First-principles data

r²SCAN run on low-density a-InGaZnO₄ model with ρ = 4.75 g·cm⁻³, O atom (of a hydroxyl; neighbours Zn at 2.05 Å (which has 5 O), In at 2.21 Å (5 O), In at 2.37 Å (6 O); H at 0.981 Å; 0.98 Å from the defect) at interstitial H (charge +1; as a hydroxyl; nearest metals In at 2.6 Å, In at 2.6 Å, Zn at 2.8 Å, In at 2.8 Å and Zn at 3.0 Å) (remark: such values missed their lab check; a learned potential made the glass) finished: ¹⁷O quadrupole coupling constant (C_Q) = -6.38 MHz, EFG asymmetry parameter η = 0.61